Computed values

tetragonal Al<sub>3</sub>NiPt<sub>4</sub> (space group No. 139) | EAM (force field) (remark: doubtful: it relaxed to a cell whose proportions differ from the given one's by over 8%) | bulk modulus 206 GPa
In2Ga2NSb3 (space group P3m1) | DFT-HSE06 | bulk modulus 57 GPa
Hg5S3SeTe (space group R3m) | MACE-MPA-0 (machine-learned potential) | bulk modulus 41 GPa
rhombohedral In<sub>2</sub>Al<sub>5</sub>As<sub>5</sub>Sb<sub>2</sub> (space group No. 160) | PET-MAD-S 1.6 (machine-learned potential) | bulk modulus 59 GPa
hexagonal CdAgZn (space group No. 187) | DFT-HSE06 | bulk modulus 74 GPa
monoclinic Ta<sub>4</sub>V<sub>4</sub>AlSn<sub>3</sub> (space group No. 10) | DFT-PBEsol | bulk modulus 178 GPa
orthorhombic Mg<sub>2</sub>La<sub>3</sub>Sn (space group No. 65) | PET-OMat-S (machine-learned potential) | bulk modulus 39 GPa
trigonal ZrSnS<sub>2</sub>Te<sub>2</sub> (space group No. 156) | r2SCAN+D3(BJ) | bulk modulus 30 GPa
tetragonal BaAuCuGe<sub>2</sub> (space group No. 119) | PET-OMat-S (machine-learned potential) | bulk modulus 63 GPa
orthorhombic Sn<sub>4</sub>Se<sub>2</sub>STe (space group No. 65) | DFT (LDA) | bulk modulus 58 GPa
Mg2AgAlSe4 (space group I-42m) | BEEF-vdW | bulk modulus 46 GPa
MgGeAsP (space group I212121) | PET-OMAD-S (machine-learned potential) | bulk modulus 60 GPa
orthorhombic HfNbTi<sub>2</sub>C<sub>4</sub> (space group No. 65) | DFT-PBEsol | bulk modulus 275 GPa
tetragonal Zn<sub>8</sub>SeTe<sub>7</sub> (space group No. 111) | DFT-PBEsol | bulk modulus 52 GPa
MgPtPdSn (space group F-43m) | DFT-HSE06 | bulk modulus 136 GPa
rhombohedral LaPd<sub>2</sub>Al (space group No. 166) | PET-OMAD-S (machine-learned potential) | bulk modulus 80 GPa
SrCa3SiGeO8 (space group C2) | rigid-ion Morse (force field) | bulk modulus 86 GPa
monoclinic Zr<sub>4</sub>Fe<sub>2</sub>Pt<sub>2</sub>Bi<sub>3</sub>Sb (space group No. 5) | PET-OMat-S (machine-learned potential) | bulk modulus 125 GPa
Y3CuZn2 (space group P4/mmm) | DFT-HSE06 | bulk modulus 63 GPa
hexagonal YPd<sub>2</sub>Al<sub>3</sub> (space group No. 191) | PET-OMAD-S (machine-learned potential) | bulk modulus 111 GPa
trigonal Pb<sub>2</sub>SnS<sub>2</sub>Se (space group No. 156) | optPBE-vdW | bulk modulus 43 GPa
Al7NP3As3 (space group R3m) | DFT-PBEsol | bulk modulus 85 GPa
Ca2PtAu3 (space group R-3m) | PET-OMat-S (machine-learned potential) | bulk modulus 92 GPa
hexagonal Ru<sub>4</sub>RhPt (space group No. 187) | DFT-PBEsol | bulk modulus 323 GPa
trigonal Ir<sub>2</sub>Cd<sub>3</sub> (space group No. 164) | DFT-HSE06 | bulk modulus 125 GPa
SOCl2 (space group P21/m) | rVV10 | bulk modulus 11 GPa
triclinic ZnScInSSe₃ (space group #1) | PET-OMat-S (machine-learned potential) | bulk modulus 26 GPa
Ca2MoO5 (space group C2) | PET-OMAD-S (machine-learned potential) | bulk modulus 79 GPa
tetragonal TiMoWAl (space group No. 99) | DFT-PBEsol | bulk modulus 192 GPa
cubic ZrSn<sub>6</sub> (space group No. 225) | AM05 | bulk modulus 66 GPa
trigonal TiNbGeC (space group No. 164) | PET-OMat-S (machine-learned potential) | bulk modulus 168 GPa
trigonal AgHg<sub>2</sub>Cu<sub>3</sub> (space group No. 164) | DFT-PBEsol | bulk modulus 127 GPa